BN (P-6m2), +3% biaxial strain in the (0001) plane / vdW-DF (remark: doubtful) / directional harmonic mean hole mass ⟨1/m_h*⟩⁻¹: 1.041 mₑ
HfTi3O8 (hafnium titanium oxide) (C2/m, no. 12) / GGA-PBEsol / directional harmonic mean hole mass ⟨1/m_h*⟩⁻¹: 2.596 mₑ
GaPO4 (Pnma, no. 62) / rSCAN / directional harmonic mean hole mass ⟨1/m_h*⟩⁻¹: 1.865 mₑ
Al4PAs3 (Pc, no. 7) / GGA-PBEsol / directional harmonic mean hole mass ⟨1/m_h*⟩⁻¹: 0.258 mₑ
SrTiO3 (Imma), -2.4% biaxial strain in the (001) plane, other dimensions held / LDA / directional harmonic mean hole mass ⟨1/m_h*⟩⁻¹: 1.388 mₑ / strain energy: 20.47 meV per atom / ⟨σ_∥⟩ (tension positive): -12.48 GPa
B4AsSb3 (P-4m2, no. 115) / GGA-PBE / directional harmonic mean hole mass ⟨1/m_h*⟩⁻¹: 0.210 mₑ
HfSiC2 (R3m, no. 160) / TPSS (remark: doubtful) / directional harmonic mean hole mass ⟨1/m_h*⟩⁻¹: 1.136 mₑ
SnSi7C8 (P3m1, no. 156) / GFN1-xTB (tight binding) / directional harmonic mean hole mass ⟨1/m_h*⟩⁻¹: 1.800 mₑ
ZrGeO4 (Cmmm) / LDA / directional harmonic mean hole mass ⟨1/m_h*⟩⁻¹: 1.646 mₑ / G_H: 111.6 GPa / polycrystalline Young's modulus (Hill): 288.4 GPa / Voigt-Reuss-Hill Poisson ratio ν_VRH: 0.292 / speed of sound (longitudinal, polycrystalline): 8.075 km s⁻¹
GeC4Si3 (P3m1, no. 156) / GFN1-xTB (tight binding) / directional harmonic mean hole mass ⟨1/m_h*⟩⁻¹: 0.946 mₑ
SrPbHf2O6 (strontium lead hafnium oxide) (I-42m, no. 121) / r²SCAN (remark: doubtful) / directional harmonic mean hole mass ⟨1/m_h*⟩⁻¹: 1.753 mₑ
Ba3SrZr2Pb2O12 (I4mm) / GGA-PBE (remark: doubtful) / directional harmonic mean hole mass ⟨1/m_h*⟩⁻¹: 1.102 mₑ
SnSSe (C2/m, no. 12) / PBE+D3(BJ) / directional harmonic mean hole mass ⟨1/m_h*⟩⁻¹: 0.754 mₑ
Ga3B2N5 (I-4m2, no. 119) / TPSS / directional harmonic mean hole mass ⟨1/m_h*⟩⁻¹: 0.496 mₑ
Y3Sc2GaN6 (yttrium scandium gallium nitride) (P3m1, no. 156) / GGA-PBEsol (remark: doubtful: the gap is so narrow that the bands may be inverted) / directional harmonic mean hole mass ⟨1/m_h*⟩⁻¹: 0.540 mₑ
beta-tridymite SiO2, (10-10)-plane biaxial strain: +1.6%, cell clamped out of plane / r²SCAN (remark: doubtful) / directional harmonic mean hole mass ⟨1/m_h*⟩⁻¹: 1.484 mₑ / strain energy: 8.792 meV per atom
HfZrO4 (Pc) / r²SCAN / directional harmonic mean hole mass ⟨1/m_h*⟩⁻¹: 1.910 mₑ
SrMnF4 (I4/mcm) / GGA-PBE (remark: doubtful) / directional harmonic mean hole mass ⟨1/m_h*⟩⁻¹: 4.257 mₑ
SrPbHf2Se6 (Amm2) / PW91 / directional harmonic mean hole mass ⟨1/m_h*⟩⁻¹: 0.265 mₑ
cubic Ba2BiTaO6, +3% axial strain in the [111] direction / r²SCAN / directional harmonic mean hole mass ⟨1/m_h*⟩⁻¹: 0.366 mₑ / strain energy: 4.617 meV per atom / applied uniaxial stress (σ > 0 for tension): 2.933 GPa
wurtzite AlSb / GGA-PBEsol / directional harmonic mean hole mass ⟨1/m_h*⟩⁻¹: 0.208 mₑ; vs experiment: AlSb (zincblende, F-43m): hole mass = 0.4 m_e (300 K)
Al2PAs (P3m1, no. 156), under +2.4% shear between [0001] and [1-100] / r²SCAN / directional harmonic mean hole mass ⟨1/m_h*⟩⁻¹: 0.383 mₑ / strain energy: 1.495 meV per atom / σ_shear: 0.920 GPa
CdPTe3 (C2/m), -1.5% biaxial strain in the (001) plane / PBE+D3(BJ) (remark: doubtful: the gap is so narrow that the bands may be inverted) / directional harmonic mean hole mass ⟨1/m_h*⟩⁻¹: 0.382 mₑ
Li3TaO4 (lithium tantalum oxide) (Pmn21, no. 31) / GGA-PBE (remark: doubtful) / directional harmonic mean hole mass ⟨1/m_h*⟩⁻¹: 3.613 mₑ
CaSrTi2O6 (calcium strontium titanium oxide) (Pmm2, no. 25), ε_biax = -1.5% in the (001) plane / GGA-PBEsol (remark: doubtful) / directional harmonic mean hole mass ⟨1/m_h*⟩⁻¹: 1.367 mₑ
MgZnW2O8 (magnesium zinc tungsten oxide) (P2, no. 3), -1.2% axial strain in the [001] direction / GGA-PBEsol / directional harmonic mean hole mass ⟨1/m_h*⟩⁻¹: 2.352 mₑ / strain energy: 1.122 meV per atom / applied uniaxial stress (σ > 0 for tension): -2.546 GPa
ilmenite-type MgGeO3 (R-3), at 2.5 GPa / r²SCAN / directional harmonic mean hole mass ⟨1/m_h*⟩⁻¹: 1.948 mₑ
NaSbO3 (P4/mbm) / GGA-PBEsol (remark: doubtful) / directional harmonic mean hole mass ⟨1/m_h*⟩⁻¹: 1.253 mₑ
Ga2InBN4 (P3m1, no. 156) / r2SCAN+rVV10 / directional harmonic mean hole mass ⟨1/m_h*⟩⁻¹: 0.651 mₑ
CdSnSi2O6 (C2/c, no. 15), ε_biax = -1.2% in the (001) plane / TPSS / directional harmonic mean hole mass ⟨1/m_h*⟩⁻¹: 1.300 mₑ
NaLaTi2O6 (I-42m) / LDA (remark: doubtful) / directional harmonic mean hole mass ⟨1/m_h*⟩⁻¹: 1.940 mₑ
Y3InN4 (I4/mmm) / LDA / directional harmonic mean hole mass ⟨1/m_h*⟩⁻¹: 0.316 mₑ